Computed values

Within HSE06-D3(BJ) on r2SCAN+rVV10 geometries, parallel bilayer InSe at the midpoint of the sliding path from AbbA BccB to AbbA CaaC (+1% in-plane biaxial strain, sites labeled bottom to top, uppercase for anions and lowercase for cations) (remark: not checked against measurements; sensitive to the layer spacing, which this method didn't relax) is found to have a ΔE_stack w.r.t. AbbA BccB of 31.11 meV per unit cell.